DFT results

* otherwise H-covered 4H-SiC(000-1) with bilayer steps, reaction CH3Cl(g) → CH3* + Cl* (dissociative adsorption) at two neighbouring atoms of a step's edge (bare Si and bare Si), 2.62 nm² cell: HSE06-D3(BJ)//r2SCAN+rVV10 (remark: not checked against measurements; a structure isn't fully relaxed; its electronic state is in doubt) reaction energy (from the separated reactants to the product) -4.87 eV
* monoclinic ZrO$_{2}$ (#14), Ge–Sr complex (Ge$_{\mathrm{Zr}}$–Sr$_{\mathrm{Zr}}$), spin-1/2 center with charge -1 and roughly C1 symmetry: r2SCAN on HSE06 geometries (remark: this charge is never the stable one) net spin on all the Ge atoms -0.01 electrons, net spin on all the O atoms 1.02 electrons, net spin on all the Sr atoms 0.01 electrons, net spin on all the Zr atoms -0.02 electrons
* atomic N adsorbed on fluorinated α-Al2O3(1-102), with 8.2 terminal F and 8.2 bridging F per nm², areal density of adsorbates: 0.82 nm⁻²: r2SCAN+rVV10 (remark: the surface is metastable, as it has a lower form) deformation energy of the surface 0.00 eV, interaction energy of the deformed adsorbate and surface -0.09 eV, nonlocal dispersion term of the adsorption energy -0.06 eV, zero-point energy change on adsorption 0.01 eV
* aqueous-phase hydrolysis of the Si-Ge linkage by water in the Si(GeH$_{3}$)(OH)$_{2}$-GeH$_{3}$ cluster representing SiGe, 4 additional explicit water molecules, pure water, associative mechanism: ωB97M-V/SMD//B3LYP-D4 (remark: this method missed its lab check; in ωB97M-V/SMD it lies below a neighboring minimum, so is no barrier from that side) Gibbs energy of the third transition state relative to the separated reactants (H transfer, 25 °C) 43.7 kJ/mol
* O vacancy plus Cl close to the interface between orthorhombic-phase Hf$_{0.5}$Zr$_{0.5}$O$_{2}$(100) and amorphous Al$_{2}$O$_{3}$, 0.0 Å deep in a-Al$_{2}$O$_{3}$, measured from interface 1: TASK (remark: one site in one model; a metastable level in HSE06; the same calculation in HSE06 missed its lab check) transition level above valence band of orthorhombic Hf0.5Zr0.5O2 (+1/0) 5.16 eV, transition level above valence band of orthorhombic Hf0.5Zr0.5O2 (0/-1) 4.52 eV
* wurtzite AlN (P63mc), Ge on Al's site next to Sc on Al's site, charge 0, spin 1/2, about C1 symmetry, nucleus: N with 2 Al at 1.84 to 1.86 Å, 1 Ge at 1.89 Å and 1 Sc at 2.08 Å, 1.89 Å from the atom with the most spin: PBEsol on HSE06 geometries (remark: this charge is never the stable one; the sign means little, as η is near 1) quadrupole coupling eQVzz/h of ¹⁴N 1.88 MHz
* As$_{2}$Se$_{3}$ in the amorphous state, reaction Se-Se + HF → Se-F + H-Se of one molecule with one Se-Se bond, one bond chosen as typical (2.37 Å), attacked Se coordinated by 1 Se and 1 As, leaving Se by 1 Se and 1 As, angle to the bond 90°: rev-vdW-DF2 on r2SCAN+rVV10 geometries (remark: the same calculation in r2SCAN+rVV10 missed its lab check on reaction energies; a learned potential made the glass) reaction energy (from the free gas and the empty glass, negative if favourable) 1.22 eV
* clean Mo(110) surface, band of the skeletal bend at CH bonded to two C and O (mixed with the rock of CH3 bonded to C; one mode per cell) at the reacting site after the step AlMe2(OiPr) → AlMe(OiPr)* + Me*, lateral cell size 1.1 nm²: r2SCAN+rVV10 (remark: the product may have lower forms) share of the named motion in the band 41 %
* amorphous In-Ga-Zn oxide (In:Ga:Zn = 2:3:1), In atom (bonded to 5 O at 2.10 to 2.22 Å), defect-free, quenched sample 7: LAK on r2SCAN geometries (remark: such values missed their lab check, which had only other elements; a learned potential made the glass) quadrupole coupling C_Q of ¹¹⁵In 186 MHz
* gaseous Mo(iPrCp), name: (isopropylcyclopentadienyl)molybdenum: PBE0-D3(BJ)//ωB97X-D3(BJ) adiabatic electron affinity 0.97 eV
* ZnO, Na–S complex (Na$_{\mathrm{Zn}}$–S$_{\mathrm{O}}$), charge +3, C1 but nearly Cs symmetry, local vibrational mode: the 6th highest of 6 found about its light atoms, mostly of atoms other than the defect's S, in a phonon gap: r2SCAN (remark: further local modes may be missing) share of the mode's kinetic energy (on a Na 2.65 Å from the defect's S) 0.41, share of the mode's kinetic energy (on an O 1.63 Å from the defect's S, the higher in share of 2 such) 0.21, share of the mode's kinetic energy (on an O 1.63 Å from the defect's S, the lower in share of 2 such) 0.14, share of the mode's kinetic energy (on the defect's S) 0.08
* Sc at the coincidence interface of Mo(110) with Ru(0001), one solute atom per 1.05 nm², matched at 15:16 surface cells, rotated by 24.7°, Ru strained by 3% and 0.9%: RPBE (remark: not checked against measurements; an idealized interface, with no sites tried inside the Ru) segregation energy from a substitutional site in bulk Mo (negative if bound) (most stable site) -0.36 eV
* Nb_6 cluster on a 1T-HfS$_{2}$ monolayer, unreacted on the surface: HSE06+D3(BJ)//r2SCAN+rVV10 (remark: the same calculation in r2SCAN+rVV10 missed its lab check; rests on an intact structure that is metastable against reacting with the surface) energy of the heaped or upright form less the flat-lying form -0.78 eV
* monoclinic HfO$_{2}$ (#14), S–F complex (S$_{\mathrm{O}}$–F$_{\mathrm{i}}$), lowest formation energy configuration for each q: HSE06 (remark: not checked against measurements) lowest principal value of the elastic dipole (positive if it expands the crystal) (charge -1, Fermi level at the valence band top) 4.3 eV, middle principal value of the elastic dipole (positive if it expands the crystal) (charge -1, Fermi level at the valence band top) 12.8 eV, highest principal value of the elastic dipole (positive if it expands the crystal) (charge -1, Fermi level at the valence band top) 21.9 eV
* amorphous In-Ga-Zn-O (In:Ga:Zn = 1:1:4), Zn atom (bonded to 4 O; 3.44 Å from the defect) at an O vacancy with one H 3.8 Å away (charge -1; as H on metal; the missing O was bonded to 1 In, 1 Ga and 2 Zn; the metals nearest to the vacant site are Zn at 1.6 Å, In at 1.6 Å, Zn at 2.1 Å, Zn at 2.4 Å and Ga at 2.9 Å): r2SCAN (remark: such values missed their lab check; a learned potential made the glass; it may ionize in a larger cell; metals trap two of the electrons, and in HSE06 such forms are almost never as stable as charge +1; the sign means little, as η is near 1) quadrupole coupling C_Q of ⁶⁷Zn -23.3 MHz, field-gradient asymmetry η 0.90
* a shorted capacitor of tetragonal (P4mm) PbTiO3 (001) between Ni-ended NiAl(001) electrodes, 16 cation planes thick, ending in TiO2 below and PbO above, CsCl-type NiAl strained to fit the film, abrupt single-domain model, polarized away from the top interface: RPBE on r2SCAN+rVV10 geometries (remark: not checked against measurements; carriers spilled into the film in r2SCAN+rVV10, so barriers and fields reflect a pinned band edge, not the interface) out-of-plane electric field in the film (negative if it opposes the polarization) -4.1 MV/cm